Simulation summary

Task: estimate the r2SCAN+rVV10 result for Ag₂CeTl₂Te₄ (C2/m).
Answer: bulk modulus B0 35 GPa

Q: What does r2SCAN+rVV10 give for AlInMnSe₄ (I-4)?
A: The bulk modulus B0 is 37 GPa.

Q: What does r²SCAN give for MoZr₅N₆ (C2/m)?
A: The bulk modulus B0 is 270 GPa.

Q: What does r2SCAN+U give for NaCrF4 (P21/c)?
A: The bulk modulus B0 is 50 GPa.

Q: What does r2SCAN+rVV10 give for BiTaF8 (P21/m)?
A: The bulk modulus B0 is 32 GPa.

Task: estimate the r²SCAN result for Mg₄CuO₅ (C2/m).
Answer: bulk modulus B0 159 GPa

Task: estimate the r²SCAN result for MgCa₅ (P4/mmm).
Answer: bulk modulus B0 20 GPa

Q: What does r²SCAN give for Sn₂Ru₂BaB (P4/mmm)?
A: The bulk modulus B0 is 75 GPa.

Task: estimate the r²SCAN result for RhCr (Pmma).
Answer: bulk modulus B0 177 GPa

Q: What does r²SCAN give for SnZnCaF₆ (P312)?
A: The bulk modulus B0 is 63 GPa.

Task: estimate the r²SCAN result for W₃Ta (Immm).
Answer: bulk modulus B0 290 GPa

Q: What does r²SCAN give for zirconium molybdate (P-3m1)?
A: The bulk modulus B0 is 29 GPa.
Experiment gives ZrMo2O8 (α, P-31c) a bulk modulus of 17 GPa.